{"formula": "bare, unpassivated (-111) surface of the monoclinic polymorph of HfO2", "case": "surface Hf atom (bonded to 6 O, and to N of the adsorbate; 0.9 Å below the adsorbate-free surface's top heavy atom; one of 2 alike) beside intact adsorbed Sn(NMe2)4, at a coverage of 0.76/nm²", "xc": "r2SCAN on r2SCAN+rVV10 geometries", "Bader charge of Hf (ground state) [e]": 2.63, "Bader charge of Hf (with the core hole, counting its charge) [e]": 2.74, "range of the initial-state Hf 4f7/2 shifts over the like atoms (highest less lowest) [eV]": 0.20}